DFT results

Bis(ethylcyclopentadienyl)ruthenium adsorbed on a full inhibitor layer of butyltrihydroxysilane (bound by Si(nBu)(OH)3 → SiC4H11O3* + H*; 2.8 per nm²) on methyl-terminated amorphous SiO2 with residual OH (2.8 Si-CH3 and 1.4 OH per nm²), a model of SiOCH (1.45 nm² cell) was studied in rev-vdW-DF2//r²SCAN+rVV10 (remark: not checked against measurements; one patch of a glass that a learned potential made; the slab may have a lower form), where its molecular E_ads, negative for exothermic adsorption equals -0.77 eV. Within r²SCAN+rVV10, RuO4 adsorbed on a full inhibitor layer of octylphosphonic acid (bound by OctPO3H2 + NH2* → PC8H18O3* + NH3; 4.3 per nm²), less one molecule per cell, on amorphous Si3N4 with 4.3 NH2 and 4.3 NH per nm² (1.16 nm² cell) (remark: not checked against measurements; one patch of a glass that a learned potential made; the reference layer relaxed to a lower form; the slab has a lower form) is found to have a molecular E_ads, negative for exothermic adsorption of -0.41 eV. Within optB88-vdW//r²SCAN+rVV10, bis(ethylcyclopentadienyl)ruthenium adsorbed on a full inhibitor layer of diethyl disulfide (bound by Et2S2 → 2 C2H5S*; 2.5 per nm²), less one molecule per cell, on clean ruthenium (0001) surface (1.57 nm² cell) (remark: not checked against measurements) is found to have a molecular E_ads, negative for exothermic adsorption of -1.26 eV.